monoclinic InAlSnF6 (Cm)
functional: r2SCAN and r2SCAN+rVV10
highest LO frequency of the IR-active modes: 672 cm-1

SrGe2O5 (C2/c)
functional: r²SCAN
highest LO frequency of the IR-active modes: 839 cm-1

orthorhombic diiridium trisulfide (Ir2S3) (Pbcn)
functional: r²SCAN
highest LO frequency of the IR-active modes: 442 cm-1

tetragonal cesium tetrachloroplatinate(II) (Cs2PtCl4) (P4/mmm)
functional: r2SCAN and r2SCAN+rVV10
highest LO frequency of the IR-active modes: 316 cm-1

monoclinic Sr3Ge2As4 (P2_1/c)
functional: r2SCAN and r2SCAN+rVV10
highest LO frequency of the IR-active modes: 280 cm-1

Al4GeO8 (C2/m)
functional: r²SCAN
highest LO frequency of the IR-active modes: 947 cm-1

hexagonal BaMnSi3O9 (P-6c2)
functional: r2SCAN+U and HSE06
highest LO frequency of the IR-active modes: 1114 cm-1

gallogermanate iodide sodalite (Na4Ga3Ge3O12I)
functional: r²SCAN
highest LO frequency of the IR-active modes: 858 cm-1

cubic RbY3F10 (Fm-3m)
functional: r²SCAN
highest LO frequency of the IR-active modes: 543 cm-1

orthorhombic BaYCuTe2S (Cmcm)
functional: r2SCAN and r2SCAN+rVV10
highest LO frequency of the IR-active modes: 275 cm-1

orthorhombic Ba2SnSe3F2 (Pnma)
functional: r2SCAN and r2SCAN+rVV10
highest LO frequency of the IR-active modes: 319 cm-1

alpha-quartz-type FePO4 (P3121)
functional: r2SCAN+U and HSE06
highest LO frequency of the IR-active modes: 1175 cm-1